Ti₂NbGe in P4/mmm | r²SCAN | imaginary part of the dielectric constant due to interband transitions at 0.5 eV: 53 | imaginary part of the dielectric constant due to interband transitions at 0.75 eV: 52 | imaginary part of the dielectric constant due to interband transitions at 1 eV: 36 | imaginary part of the dielectric constant due to interband transitions at 1.25 eV: 30 | imaginary part of the dielectric constant due to interband transitions at 1.5 eV: 27 | imaginary part of the dielectric constant due to interband transitions at 2 eV: 26
LaIrGa₂ in P2₁/m | r²SCAN | imaginary part of the dielectric constant due to interband transitions at 3 eV: 14 | imaginary part of the dielectric constant due to interband transitions at 5 eV: 8.2
Pd6GaAl in Cmmm | r²SCAN | imaginary part of the dielectric constant due to interband transitions at 0.5 eV: 34 | imaginary part of the dielectric constant due to interband transitions at 0.75 eV: 36 | imaginary part of the dielectric constant due to interband transitions at 1 eV: 42 | imaginary part of the dielectric constant due to interband transitions at 1.25 eV: 37 | imaginary part of the dielectric constant due to interband transitions at 1.5 eV: 32 | imaginary part of the dielectric constant due to interband transitions at 2 eV: 20
YNbAl₄ in F-43m | r²SCAN | imaginary part of the dielectric constant due to interband transitions at 3 eV: 23 | imaginary part of the dielectric constant due to interband transitions at 5 eV: 13
InSn in Cmmm | r²SCAN | imaginary part of the dielectric constant due to interband transitions at 0.5 eV: 59 | imaginary part of the dielectric constant due to interband transitions at 0.75 eV: 35 | imaginary part of the dielectric constant due to interband transitions at 1 eV: 30 | imaginary part of the dielectric constant due to interband transitions at 1.25 eV: 34 | imaginary part of the dielectric constant due to interband transitions at 1.5 eV: 35 | imaginary part of the dielectric constant due to interband transitions at 2 eV: 29
Ba₂Au₃ZnSn₄ in P-4m2 | r²SCAN | imaginary part of the dielectric constant due to interband transitions at 3 eV: 13 | imaginary part of the dielectric constant due to interband transitions at 5 eV: 6.1
Mg₂Pd₆B in P4/mmm | r²SCAN | imaginary part of the dielectric constant due to interband transitions at 0.5 eV: 40 | imaginary part of the dielectric constant due to interband transitions at 0.75 eV: 35 | imaginary part of the dielectric constant due to interband transitions at 1 eV: 39 | imaginary part of the dielectric constant due to interband transitions at 1.25 eV: 42 | imaginary part of the dielectric constant due to interband transitions at 1.5 eV: 35 | imaginary part of the dielectric constant due to interband transitions at 2 eV: 21
TiVIn2 in P4/mmm | r²SCAN | imaginary part of the dielectric constant due to interband transitions at 0.5 eV: 40 | imaginary part of the dielectric constant due to interband transitions at 0.75 eV: 34 | imaginary part of the dielectric constant due to interband transitions at 1 eV: 24 | imaginary part of the dielectric constant due to interband transitions at 1.25 eV: 16 | imaginary part of the dielectric constant due to interband transitions at 1.5 eV: 17 | imaginary part of the dielectric constant due to interband transitions at 2 eV: 22
TiVW₁₄ in Cmmm | r²SCAN | imaginary part of the dielectric constant due to interband transitions at 3 eV: 20 | imaginary part of the dielectric constant due to interband transitions at 5 eV: 22
TiTa₂W in Fm-3m | r²SCAN | imaginary part of the dielectric constant due to interband transitions at 0.5 eV: 108 | imaginary part of the dielectric constant due to interband transitions at 0.75 eV: 56 | imaginary part of the dielectric constant due to interband transitions at 1 eV: 26 | imaginary part of the dielectric constant due to interband transitions at 1.25 eV: 14 | imaginary part of the dielectric constant due to interband transitions at 1.5 eV: 11 | imaginary part of the dielectric constant due to interband transitions at 2 eV: 11
Ca₃LaIn₄ in R-3m | r²SCAN | imaginary part of the dielectric constant due to interband transitions at 3 eV: 7.8 | imaginary part of the dielectric constant due to interband transitions at 5 eV: 4.9
CaPtAgGa₂ in P4/nmm | r²SCAN | imaginary part of the dielectric constant due to interband transitions at 3 eV: 4.7 | imaginary part of the dielectric constant due to interband transitions at 5 eV: 6.2
La₃NiRh in C2/m | r²SCAN | imaginary part of the dielectric constant due to interband transitions at 3 eV: 14 | imaginary part of the dielectric constant due to interband transitions at 5 eV: 6.1
Pd₁₂AuIn₃ in P4/mmm | r²SCAN | imaginary part of the dielectric constant due to interband transitions at 0.5 eV: 144 | imaginary part of the dielectric constant due to interband transitions at 0.75 eV: 72 | imaginary part of the dielectric constant due to interband transitions at 1 eV: 37 | imaginary part of the dielectric constant due to interband transitions at 1.25 eV: 26 | imaginary part of the dielectric constant due to interband transitions at 1.5 eV: 25 | imaginary part of the dielectric constant due to interband transitions at 2 eV: 18
Pt₂AgAu in R-3m | r²SCAN | imaginary part of the dielectric constant due to interband transitions at 0.5 eV: 40 | imaginary part of the dielectric constant due to interband transitions at 0.75 eV: 43 | imaginary part of the dielectric constant due to interband transitions at 1 eV: 33 | imaginary part of the dielectric constant due to interband transitions at 1.25 eV: 24 | imaginary part of the dielectric constant due to interband transitions at 1.5 eV: 20 | imaginary part of the dielectric constant due to interband transitions at 2 eV: 16
Cu2Au2Zn7 in C2/m | r²SCAN | imaginary part of the dielectric constant due to interband transitions at 0.5 eV: 58 | imaginary part of the dielectric constant due to interband transitions at 0.75 eV: 43 | imaginary part of the dielectric constant due to interband transitions at 1 eV: 34 | imaginary part of the dielectric constant due to interband transitions at 1.25 eV: 29 | imaginary part of the dielectric constant due to interband transitions at 1.5 eV: 27 | imaginary part of the dielectric constant due to interband transitions at 2 eV: 25